hexagonal Ni7Cu2 (10-10) (P-62m) (5.9 Å thin film) was studied in PBEsol+DMFT, where its largest lasting moment of a d shell in the paramagnet equals 0.540 μB, its largest instantaneous moment of a d shell equals 1.032 μB and its mass enhancement of the quasiparticles equals 3.120.
orthorhombic CsLu2Br7 (Cmmm) was studied in PET-OMat-S (machine-learned potential), where its elastic Debye temperature equals 170.3 K.
W substituting for Ta (site 4 of 5) in Ta5NbC3 (P3m1) (1 in 20) was studied in mBEEF, where its density of states within about 0.4 eV of the Fermi level equals 0.295 states/eV per atom.
orthorhombic InGaSSe (100) (Pmn2_1) (11.7 Å thin film) was studied in PBEsol+D3, where its ionization potential equals 5.7 eV.
Within r2SCAN meta-GGA, the (010) surface of Sc5MoN6 (C2/m) (14.0 Å film) is found to have a mean distance to the nearest neighbour of 2.129 Å, a distance between the film's outermost nuclei of 12.31 Å and a shortest distance between two atoms of 1.965 Å.
cubic SrAuP (110) (P2_13) (9.3 Å thin film) was studied in HSE06 hybrid DFT, where its calculated band gap equals 1.1 eV.
tetragonal SrZrPt2 (110) (P4/mmm) (9.6 Å thin film) was studied in HSE06 hybrid DFT, where its calculated band gap equals 0.0 eV.
A (100) slab of W2Pt4Ni3 (around 8 Å in thickness, indices relative to the ordered structure's axes) was studied in DFT (PBEsol), where its density of states within about 0.2 eV of the Fermi level equals 0.859 states/eV per atom.